{"compound": "α-lithium nitride", "system": "+1.5% (101̄0) biaxial strain", "method": "PBE0", "theoretical band gap [eV]": 2.61, "expt.": "unstrained Li3N (P6/mmm): band gap 2.2 eV (300 K)"}